Relaxed structures from a DFT study of B on Mg's site next to Sc on Mg's site in MgO (Fm-3m)

They can include metastable forms and reference structures, such as a clean host or a free molecule. Learned potentials proposed many of the starting structures, and made any amorphous part.

A periodic cell (BMg78O80Sc), relaxed in DD-r2SCAN (33.3% exact exchange):
160
Lattice="4.1658 8.3316 -8.3316 8.3316 8.3316 4.1658 8.3316 -8.3316 4.1658" pbc="T T T"
Mg 4.178 6.307 -6.308
Mg 6.222 8.323 -6.253
O 8.331 4.159 -6.239
O 6.252 6.232 -6.223
O 8.393 8.331 -6.202
Mg 8.343 10.403 -6.236
O 8.328 2.063 -4.168
Mg 4.153 4.168 -4.167
O 6.241 4.152 -4.158
Mg 8.306 4.184 -4.169
O 10.398 4.189 -4.163
O 4.157 6.237 -4.153
Mg 6.232 6.248 -4.17
O 8.328 6.242 -4.167
O 12.5 6.248 -4.157
Mg 10.409 6.257 -4.163
O 6.255 8.335 -4.155
Mg 8.332 8.33 -4.174
O 10.431 8.329 -4.156
Mg 12.502 8.33 -4.158
O 8.331 10.426 -4.168
Mg 10.416 10.413 -4.165
O 12.502 10.401 -4.16
O 10.408 12.484 -4.169
Mg 12.506 12.459 -4.159
O 12.328 2.093 -4.069
Mg 10.32 2.182 -4.147
Mg 12.479 4.201 -4.148
Mg 6.249 0.001 -2.081
O 8.379 0.011 -2.128
Mg 10.498 0.029 -2.059
Mg 4.16 2.062 -2.062
O 6.252 2.075 -2.08
Mg 8.329 2.083 -2.067
O 10.395 2.102 -2.056
O 14.568 2.093 -2.069
O 4.144 4.147 -2.073
Mg 6.236 4.158 -2.081
O 8.324 4.15 -2.097
Mg 10.407 4.18 -2.06
O 12.491 4.168 -2.071
Mg 14.577 4.171 -2.068
O 16.659 4.171 -2.076
O 6.233 6.236 -2.096
Mg 8.322 6.226 -2.106
O 10.413 6.249 -2.084
Mg 12.489 6.257 -2.065
O 14.583 6.255 -2.071
O 8.326 8.33 -2.131
Mg 10.422 8.331 -2.095
O 12.497 8.33 -2.074
Mg 14.564 8.332 -2.08
O 16.694 8.34 -2.055
Mg 8.331 10.437 -2.112
O 10.412 10.415 -2.09
Mg 12.492 10.409 -2.073
O 14.58 10.402 -2.071
Mg 10.432 12.504 -2.093
O 12.495 12.474 -2.064
Mg 14.568 12.491 -2.074
O 12.511 0.036 -1.951
O 2.017 2.075 -2.036
Mg 12.483 2.074 -1.99
Mg 8.313 8.311 -0.159
O 8.317 6.203 -0.057
Mg 6.27 -2.095 -0.004
O 8.348 -2.081 -0.009
Mg 10.429 -2.079 -0.004
Mg 4.283 -0.019 0.032
O 6.295 -0.003 -0.002
Mg 8.352 0 -0.002
O 10.406 0.004 0.018
Mg 12.5 -0.004 0.032
O 4.189 2.1 0.015
Mg 6.259 2.092 0.008
O 8.33 2.078 0.001
Mg 10.405 2.093 0.023
O 12.491 2.112 0.037
Mg 14.583 2.089 0.007
Mg 4.163 4.158 0.009
O 6.241 4.165 -0.001
Mg 8.326 4.163 -0.005
O 10.41 4.178 0.016
Mg 12.487 4.186 0.023
O 14.587 4.189 0.003
Mg 16.68 4.184 -0.004
Mg 6.246 6.245 -0.021
Mg 18.86 6.247 -0.009
Mg 10.387 6.27 0.01
O 12.481 6.256 0.019
Mg 14.568 6.255 0.008
O 16.718 6.308 -0.007
O 10.396 8.338 -0.019
Mg 12.452 8.331 0.04
O 14.562 8.334 0.003
Mg 16.571 8.343 -0.006
O 19.195 8.526 -0.046
Mg 10.403 10.399 -0.018
O 12.476 10.409 0.021
Mg 14.554 10.418 0.007
O 2.399 -0.059 0.129
Mg 2.105 2.042 0.08
O 8.198 8.268 1.706
O 8.32 -4.182 2.094
Mg 10.401 -4.169 2.096
Mg 6.237 -4.149 2.07
Mg 4.17 -2.074 2.084
O 6.268 -2.087 2.085
Mg 8.337 -2.082 2.083
O 10.406 -2.094 2.095
Mg 12.487 -2.095 2.083
Mg 6.272 -0.002 2.103
O 8.34 -0.005 2.091
Mg 10.41 -0.002 2.088
O 12.478 -0.002 2.079
Mg 14.558 -0.001 2.054
O 6.258 2.08 2.087
Mg 8.331 2.079 2.085
O 10.409 2.083 2.093
Mg 12.488 2.096 2.086
O 14.575 2.099 2.067
O 8.322 4.141 2.064
Mg 6.245 4.155 2.085
Mg 10.4 4.168 2.101
O 12.49 4.185 2.09
Mg 14.581 4.184 2.076
O 16.674 4.192 2.064
Mg 8.271 6.218 2.092
O 6.234 6.254 2.087
O 10.37 6.262 2.121
Mg 12.484 6.274 2.11
O 14.599 6.264 2.075
Mg 16.695 6.268 2.064
O 18.766 6.285 2.056
O 12.506 8.337 2.103
Sc 10.075 8.346 2.402
B 8.108 -7.671 4.009
Mg 12.489 -0.004 4.149
O 14.524 0.002 4.089
Mg 14.564 2.087 4.124
O 16.653 2.114 4.108
Mg 16.668 4.18 4.137
O 10.384 -4.196 4.182
Mg 10.413 -2.087 4.176
O 12.485 -2.091 4.17
O 10.419 -0.005 4.178
Mg 10.416 2.08 4.171
O 12.494 2.082 4.163
O 10.434 4.139 4.178
Mg 12.499 4.17 4.167
O 14.592 4.165 4.156
O 18.736 4.161 4.17
O 8.355 6.089 4.153
Mg 10.391 6.229 4.236
O 12.546 6.211 4.177
Mg 16.594 2.102 6.129
Mg 14.6 0.005 6.165
Mg 12.491 2.088 6.233
O 14.568 2.101 6.23
Mg 12.509 -2.08 6.254

A periodic cell (BMg78O80Sc, charge +2), relaxed in r2SCAN:
160
Lattice="4.2038 8.4076 -8.4076 8.4076 8.4076 4.2038 8.4076 -8.4076 4.2038" pbc="T T T"
Mg 4.196 6.257 -6.378
Mg 6.346 8.408 -6.356
O 8.409 4.202 -6.293
O 6.281 6.329 -6.313
O 6.257 8.414 -4.25
O 8.406 2.082 -4.199
Mg 10.401 2.208 -4.219
Mg 4.197 4.208 -4.211
O 6.295 4.209 -4.207
Mg 8.376 4.231 -4.208
O 10.531 4.205 -4.2
Mg 12.609 4.32 -4.201
O 4.191 6.345 -4.246
Mg 6.288 6.314 -4.222
O 8.398 6.31 -4.213
Mg 10.498 6.327 -4.208
Mg 8.404 8.408 -4.215
O 10.509 8.408 -4.206
Mg 12.612 8.416 -4.202
O 8.398 10.505 -4.211
Mg 10.508 10.504 -4.206
O 10.498 12.591 -4.204
O 12.539 1.78 -4.133
B 12.081 0.531 -3.676
O 12.535 0.082 -2.425
Mg 6.303 -0.001 -2.098
O 8.41 0.003 -2.125
O 2.068 2.096 -2.069
Mg 4.229 2.124 -2.1
O 6.305 2.102 -2.105
Mg 8.388 2.117 -2.09
O 10.518 2.096 -2.112
O 14.687 2.097 -2.108
O 4.19 4.207 -2.102
Mg 6.301 4.214 -2.103
O 8.407 4.202 -2.115
Mg 10.493 4.222 -2.094
O 12.608 4.206 -2.123
Mg 14.73 4.22 -2.097
O 16.815 4.208 -2.1
O 6.293 6.31 -2.116
Mg 8.396 6.304 -2.114
O 10.508 6.307 -2.109
Mg 12.611 6.326 -2.094
O 14.719 6.31 -2.096
Mg 16.834 6.312 -2.091
O 8.397 8.405 -2.123
Mg 10.509 8.41 -2.122
O 12.609 8.409 -2.099
Mg 14.706 8.41 -2.107
O 16.859 8.413 -2.057
Mg 8.404 10.512 -2.116
O 10.503 10.502 -2.104
Mg 12.609 10.505 -2.103
O 14.716 10.501 -2.093
Mg 10.507 12.599 -2.109
O 12.605 12.59 -2.09
Mg 14.707 12.602 -2.107
Mg 10.407 -0.02 -2
Mg 12.626 2.208 -1.997
Mg 8.389 8.394 -0.062
O 10.502 -4.205 0.007
Mg 6.312 -2.112 0.001
O 8.415 -2.103 0.001
Mg 10.512 -2.117 0.006
O 2.233 0 -0.005
Mg 4.261 -0.013 0.019
O 6.317 -0.003 -0.006
Mg 8.389 -0.001 0.023
O 10.529 0.002 -0.001
Mg 2.152 2.077 0.04
O 4.217 2.111 0
Mg 6.311 2.111 0.005
O 8.412 2.094 -0.009
Mg 10.495 2.114 0.019
O 12.606 2.082 -0.002
Mg 14.725 2.101 0.005
Mg 4.211 4.207 0.007
O 6.305 4.21 -0.001
Mg 8.402 4.209 0.004
O 10.517 4.201 -0.003
Mg 12.611 4.225 0.024
O 14.711 4.207 -0.006
Mg 16.824 4.204 -0.002
Mg 6.31 6.302 -0.004
O 8.408 6.296 -0.015
Mg 10.498 6.286 -0.024
O 12.604 6.304 0.003
Mg 14.708 6.3 0
O 16.857 6.347 0.005
Mg 18.989 6.258 0.004
O 10.516 8.408 -0.002
Mg 12.617 8.408 -0.015
O 14.694 8.407 0.002
Mg 16.709 8.407 -0.001
Mg 10.506 10.526 -0.032
O 12.596 10.508 0.014
Mg 14.692 10.521 -0.002
Mg 12.606 -0.002 0.106
O 19.239 8.489 0.074
O 8.412 8.408 1.969
Mg 6.301 -4.191 2.09
O 8.403 -4.244 2.145
Mg 10.502 -4.2 2.111
Mg 4.205 -2.103 2.094
O 6.315 -2.105 2.103
Mg 8.409 -2.09 2.099
O 10.508 -2.107 2.109
Mg 12.609 -2.108 2.114
O 4.218 0.002 2.106
Mg 6.313 0.002 2.111
O 8.414 -0.001 2.101
Mg 10.503 0.001 2.124
O 12.606 -0.003 2.12
Mg 14.709 -0.002 2.099
Mg 4.223 2.106 2.109
O 6.309 2.098 2.099
Mg 8.406 2.1 2.103
O 10.514 2.095 2.102
Mg 12.609 2.108 2.121
O 14.707 2.098 2.092
Mg 6.312 4.196 2.103
O 8.409 4.187 2.085
Mg 10.502 4.188 2.113
O 12.612 4.2 2.1
Mg 14.718 4.198 2.101
O 16.816 4.208 2.095
O 6.312 6.33 2.124
Mg 8.379 6.297 2.144
O 10.507 6.303 2.104
Mg 12.634 6.282 2.112
O 14.719 6.307 2.096
Mg 16.813 6.29 2.096
O 18.923 6.33 2.095
O 12.609 8.408 2.093
Sc 10.448 8.394 2.162
O 10.469 -4.242 4.212
O 8.412 -2.079 4.206
Mg 10.521 -2.088 4.212
O 12.609 -2.106 4.215
O 10.521 0 4.217
Mg 12.619 -0.002 4.213
O 14.706 0.001 4.189
O 8.411 2.09 4.204
Mg 10.513 2.098 4.209
O 12.62 2.097 4.213
Mg 14.707 2.104 4.187
O 16.813 2.107 4.187
Mg 8.415 4.163 4.195
O 10.525 4.185 4.208
Mg 12.608 4.205 4.209
O 14.721 4.197 4.207
Mg 16.814 4.201 4.197
O 8.414 6.173 4.196
Mg 10.465 6.297 4.232
O 12.622 6.294 4.203
Mg 14.764 0 6.264
Mg 12.602 2.101 6.295
O 14.719 2.095 6.333
Mg 16.775 2.076 6.255

A periodic cell (BMg78O80Sc, charge +1, net moment 1 μB), relaxed in r2SCAN:
160
Lattice="4.2038 8.4076 -8.4076 8.4076 8.4076 4.2038 8.4076 -8.4076 4.2038" pbc="T T T"
Mg 4.192 6.288 -6.387
Mg 6.316 8.414 -6.365
O 8.406 4.203 -6.296
O 6.283 6.327 -6.314
O 8.404 2.096 -4.197
Mg 10.439 2.174 -4.187
Mg 4.197 4.21 -4.214
O 6.295 4.21 -4.207
Mg 8.384 4.223 -4.207
O 10.514 4.21 -4.198
Mg 12.6 4.262 -4.19
O 4.191 6.34 -4.243
Mg 6.286 6.316 -4.225
O 8.396 6.31 -4.213
Mg 10.501 6.317 -4.206
O 12.615 6.313 -4.199
O 6.262 8.414 -4.248
Mg 8.4 8.408 -4.219
O 10.512 8.405 -4.203
Mg 12.616 8.409 -4.2
O 8.398 10.506 -4.21
Mg 10.505 10.502 -4.205
O 10.493 12.586 -4.203
O 12.516 1.897 -4.108
B 12.22 0.404 -3.813
O 12.518 0.106 -2.335
Mg 6.313 0.001 -2.102
O 8.41 0.006 -2.111
O 2.07 2.096 -2.07
Mg 4.226 2.12 -2.096
O 6.305 2.105 -2.102
Mg 8.392 2.121 -2.087
O 10.486 2.129 -2.078
O 14.696 2.102 -2.104
O 4.19 4.208 -2.104
Mg 6.299 4.216 -2.103
O 8.397 4.21 -2.11
Mg 10.49 4.221 -2.089
O 12.607 4.212 -2.106
Mg 14.723 4.214 -2.095
O 16.815 4.21 -2.099
O 6.29 6.312 -2.118
Mg 8.393 6.303 -2.116
O 10.507 6.31 -2.106
Mg 12.612 6.317 -2.094
O 14.721 6.31 -2.095
Mg 16.835 6.314 -2.09
O 8.397 8.406 -2.129
Mg 10.512 8.407 -2.12
O 12.614 8.406 -2.099
Mg 14.717 8.408 -2.101
O 16.855 8.413 -2.065
Mg 8.403 10.516 -2.118
O 10.505 10.5 -2.104
Mg 12.611 10.503 -2.098
O 14.717 10.5 -2.093
Mg 10.511 12.605 -2.111
O 12.606 12.583 -2.085
Mg 14.705 12.604 -2.107
Mg 10.445 0.014 -2.038
Mg 12.594 2.175 -2.033
Mg 8.385 8.398 -0.079
O 10.503 -4.207 0.008
Mg 6.316 -2.115 0.002
O 8.415 -2.107 0.003
Mg 10.512 -2.109 -0.002
O 2.299 0.002 -0.002
Mg 4.279 -0.01 0.021
O 6.323 -0.003 -0.004
Mg 8.399 -0.001 0.015
O 10.516 0.005 0
Mg 2.122 2.074 0.046
O 4.222 2.119 0.001
Mg 6.312 2.115 0.007
O 8.403 2.099 0
Mg 10.492 2.119 0.017
O 12.604 2.098 0.001
Mg 14.717 2.103 -0.004
Mg 4.208 4.206 0.008
O 6.302 4.214 0.001
Mg 8.399 4.213 0.007
O 10.512 4.212 0.008
Mg 12.61 4.22 0.017
O 14.715 4.211 -0.003
Mg 16.827 4.209 -0.002
Mg 6.309 6.309 -0.002
O 8.405 6.294 -0.021
Mg 10.496 6.292 -0.019
O 12.607 6.307 0.007
Mg 14.717 6.306 0.001
O 16.855 6.343 0.005
Mg 18.998 6.289 0.009
O 10.523 8.408 -0.005
Mg 12.62 8.407 -0.01
O 14.71 8.409 0.003
Mg 16.765 8.416 0.007
Mg 10.502 10.522 -0.028
O 12.599 10.507 0.015
Mg 14.702 10.519 0
Mg 12.597 0.008 0.051
O 19.149 8.513 0.093
O 8.409 8.41 1.903
Mg 6.3 -4.199 2.098
O 8.403 -4.239 2.138
Mg 10.5 -4.2 2.112
Mg 4.203 -2.1 2.093
O 6.315 -2.107 2.104
Mg 8.41 -2.1 2.104
O 10.508 -2.107 2.107
Mg 12.607 -2.102 2.105
O 4.224 0.001 2.113
Mg 6.315 -0.001 2.113
O 8.414 -0.004 2.104
Mg 10.506 0 2.115
O 12.603 0 2.104
Mg 14.699 0.001 2.089
Mg 4.216 2.104 2.107
O 6.308 2.097 2.102
Mg 8.405 2.097 2.101
O 10.511 2.095 2.104
Mg 12.609 2.107 2.112
O 14.707 2.101 2.09
Mg 6.311 4.2 2.109
O 8.407 4.181 2.084
Mg 10.5 4.191 2.115
O 12.612 4.204 2.101
Mg 14.719 4.2 2.101
O 16.817 4.209 2.096
O 6.313 6.329 2.122
O 10.503 6.307 2.11
Mg 12.634 6.288 2.114
O 14.722 6.308 2.098
Mg 16.823 6.299 2.097
O 18.921 6.324 2.098
O 12.615 8.409 2.088
Mg 8.376 6.305 2.155
Sc 10.428 8.398 2.183
O 10.476 -4.236 4.212
Mg 10.516 -2.097 4.213
O 12.609 -2.105 4.212
O 10.521 -0.004 4.215
Mg 12.621 -0.002 4.21
O 14.698 0.001 4.18
O 8.411 2.083 4.206
Mg 10.518 2.095 4.209
O 12.619 2.096 4.21
Mg 14.71 2.1 4.191
O 16.813 2.113 4.182
Mg 8.411 4.146 4.2
O 10.53 4.178 4.208
Mg 12.609 4.204 4.208
O 14.72 4.197 4.206
Mg 16.815 4.198 4.2
O 8.413 6.115 4.198
Mg 10.456 6.303 4.235
O 12.631 6.289 4.203
Mg 14.772 0.006 6.293
Mg 12.611 2.101 6.302
O 14.715 2.099 6.324
Mg 16.769 2.072 6.286

A periodic cell (BMg78O80Sc), relaxed in r2SCAN:
160
Lattice="4.2038 8.4076 -8.4076 8.4076 8.4076 4.2038 8.4076 -8.4076 4.2038" pbc="T T T"
Mg 4.216 6.364 -6.365
O 8.407 4.198 -6.296
O 6.308 6.29 -6.281
Mg 6.277 8.4 -6.309
O 8.468 8.408 -6.26
Mg 8.419 10.498 -6.292
O 8.404 2.083 -4.206
Mg 10.415 2.201 -4.186
Mg 4.191 4.205 -4.205
O 6.298 4.19 -4.196
Mg 8.382 4.222 -4.207
O 10.494 4.226 -4.202
Mg 12.594 4.24 -4.187
O 4.194 6.293 -4.19
Mg 6.288 6.305 -4.207
O 8.404 6.299 -4.205
Mg 10.504 6.314 -4.201
O 12.614 6.305 -4.195
O 6.312 8.411 -4.192
Mg 8.407 8.406 -4.212
O 10.526 8.405 -4.194
Mg 12.616 8.407 -4.196
O 8.406 10.521 -4.207
Mg 10.511 10.508 -4.203
O 12.616 10.497 -4.199
O 10.503 12.598 -4.208
Mg 12.62 12.573 -4.197
O 12.446 2.105 -4.115
Mg 6.306 0.001 -2.1
O 8.456 0.011 -2.147
Mg 10.593 0.029 -2.078
O 2.035 2.091 -2.054
Mg 4.198 2.078 -2.081
O 6.311 2.095 -2.099
Mg 8.406 2.103 -2.087
O 10.492 2.12 -2.077
O 14.7 2.111 -2.089
O 4.182 4.184 -2.091
Mg 6.293 4.195 -2.1
O 8.401 4.189 -2.116
Mg 10.503 4.218 -2.079
O 12.605 4.205 -2.092
Mg 14.71 4.209 -2.087
O 16.811 4.209 -2.095
O 6.29 6.292 -2.115
Mg 8.398 6.284 -2.124
O 10.508 6.305 -2.104
Mg 12.602 6.314 -2.084
O 14.715 6.311 -2.09
O 8.401 8.407 -2.149
Mg 10.517 8.407 -2.115
O 12.612 8.406 -2.094
Mg 14.696 8.408 -2.099
O 16.846 8.416 -2.074
Mg 8.407 10.532 -2.131
O 10.507 10.51 -2.11
Mg 12.605 10.503 -2.092
O 14.713 10.498 -2.09
Mg 10.527 12.617 -2.112
O 12.609 12.588 -2.082
Mg 14.7 12.605 -2.094
O 12.624 0.035 -1.967
Mg 12.598 2.091 -2.01
Mg 8.392 8.388 -0.157
O 8.393 6.262 -0.054
Mg 6.327 -2.114 -0.005
O 8.424 -2.1 -0.008
Mg 10.524 -2.099 -0.003
Mg 4.32 -0.019 0.029
O 6.352 -0.003 -0.001
Mg 8.428 0 -0.001
O 10.5 0.004 0.019
Mg 12.613 -0.005 0.034
O 4.227 2.119 0.015
Mg 6.316 2.111 0.008
O 8.406 2.097 0.001
Mg 10.5 2.112 0.023
O 12.605 2.131 0.037
Mg 14.715 2.108 0.007
Mg 4.201 4.196 0.009
O 6.299 4.203 -0.001
Mg 8.403 4.203 -0.005
O 10.505 4.217 0.016
Mg 12.6 4.224 0.023
O 14.72 4.227 0.002
Mg 16.832 4.221 -0.004
Mg 6.303 6.302 -0.021
Mg 10.482 6.33 0.012
O 12.595 6.313 0.019
Mg 14.7 6.312 0.008
Mg 19.032 6.304 -0.009
O 16.87 6.365 -0.007
O 10.49 8.415 -0.026
Mg 12.564 8.407 0.042
O 14.695 8.41 0.002
Mg 16.72 8.419 -0.006
O 19.369 8.599 -0.047
Mg 10.498 10.491 -0.018
O 12.59 10.504 0.022
Mg 14.687 10.513 0.007
O 2.417 -0.057 0.13
Mg 2.126 2.062 0.079
O 8.273 8.348 1.729
Mg 6.294 -4.187 2.088
O 8.397 -4.221 2.114
Mg 10.496 -4.207 2.115
Mg 4.207 -2.092 2.102
O 6.325 -2.106 2.104
Mg 8.413 -2.101 2.102
O 10.502 -2.113 2.114
Mg 12.602 -2.115 2.103
Mg 6.328 -0.002 2.122
O 8.416 -0.004 2.111
Mg 10.505 -0.001 2.108
O 12.592 -0.002 2.098
Mg 14.691 -0.001 2.074
O 6.315 2.099 2.106
Mg 8.407 2.099 2.104
O 10.504 2.102 2.112
Mg 12.602 2.116 2.105
O 14.707 2.119 2.087
Mg 6.303 4.193 2.105
O 8.399 4.18 2.083
Mg 10.495 4.206 2.12
O 12.603 4.224 2.108
Mg 14.713 4.223 2.095
O 16.826 4.23 2.083
O 6.292 6.313 2.106
Mg 8.348 6.276 2.114
O 10.464 6.321 2.141
Mg 12.596 6.334 2.129
O 14.733 6.321 2.094
Mg 16.847 6.325 2.083
O 18.938 6.342 2.074
O 12.627 8.414 2.122
Sc 10.165 8.424 2.429
B 8.182 -7.752 4.045
O 14.657 0.002 4.129
O 16.805 2.133 4.147
O 10.479 -4.234 4.219
Mg 10.508 -2.106 4.214
O 12.599 -2.111 4.209
O 10.515 -0.005 4.216
Mg 12.603 -0.003 4.187
Mg 10.511 2.1 4.209
O 12.608 2.101 4.201
Mg 14.697 2.107 4.162
O 10.529 4.178 4.216
Mg 12.613 4.209 4.205
O 14.725 4.204 4.194
Mg 16.821 4.218 4.175
O 18.907 4.198 4.209
O 8.431 6.144 4.192
O 12.659 6.269 4.215
Mg 10.484 6.288 4.273
Mg 14.732 0.006 6.223
Mg 16.745 2.121 6.187
Mg 12.624 -2.099 6.312
Mg 12.605 2.108 6.29
O 14.701 2.12 6.286
